CaMnRhP2 (I-4m2) was studied in DFT-PBEsol, where its density of states N(E) averaged over approximately E_F ± 0.2 eV equals 0.430 states/eV per atom, its isotropic shear modulus μ (Hill approximation) equals 88.53 GPa, its VRH Young's modulus equals 212.7 GPa, its C11 equals 283.6 GPa, its C12 equals 95.50 GPa and its C13 equals 60.73 GPa. Within DFT-PBEsol, the (11-20) facet of Pd2CuIn (P3m1) (8.7 Å thick) is found to have a density of states N(E) averaged over approximately E_F ± 0.2 eV of 0.439 states/eV per atom. Within r²SCAN+SOC, V3Ga2 (P4/mbm) is found to have a density of states N(E) averaged over approximately E_F ± 0.2 eV of 0.502 states/eV per atom. Ir3Zn (I4/mmm) was studied in DFT-PBEsol, where its density of states N(E) averaged over approximately E_F ± 0.2 eV equals 0.548 states/eV per atom, its average Fermi velocity equals 4.709 10⁵ m/s, its isotropic shear modulus μ (Hill approximation) equals 139.6 GPa, its VRH Young's modulus equals 364.0 GPa, its C11 equals 442.0 GPa and its C12 equals 247.1 GPa. Within HISS, Ru2CoCuAl2 (P4/mmm) is found to have a density of states N(E) averaged over approximately E_F ± 0.2 eV of 0.602 states/eV per atom. The (110) facet of RhPtPd2Ga2 (Pmc2_1) (7.2 Å thick) was studied in r²SCAN+SOC, where its density of states N(E) averaged over approximately E_F ± 0.2 eV equals 0.555 states/eV per atom. CoCu (R-3m) was studied in DFT-r2SCAN, where its density of states N(E) averaged over approximately E_F ± 0.2 eV equals 0.469 states/eV per atom, its average Fermi velocity equals 5.763 10⁵ m/s, its spin polarization near E_F equals -43.02 % and its highest spin magnetic moment among all atomic sites equals 1.876 μB. A 2D sheet of VSn2Se6 (R-3) (1-layer-thick film) was studied in rev-vdW-DF2 (remark: doubtful: the cells may differ in a second way, such as a distortion that only some of them made, so their differences needn't come from the stated change), where its density of states N(E) averaged over approximately E_F ± 0.2 eV equals 0.541 states/eV per atom. The (010) facet of Hf4TiC2N3 (Immm) (9.0 Å thick) was studied in DFT (LDA), where its density of states N(E) averaged over approximately E_F ± 0.2 eV equals 0.241 states/eV per atom. The (100) facet of CoGa3 (P4_2/mnm) (15.5 Å thick) was studied in MS2, where its density of states N(E) averaged over approximately E_F ± 0.2 eV equals 0.460 states/eV per atom. Pt2GeSi2 (P2_1/m) was studied in DFT-HSE06, where its density of states N(E) averaged over approximately E_F ± 0.2 eV equals 0.260 states/eV per atom. Within r²SCAN+rVV10, the (010) facet of YNiAl3 (Pnma) (8.0 Å thick) is found to have a density of states N(E) averaged over approximately E_F ± 0.2 eV of 0.516 states/eV per atom.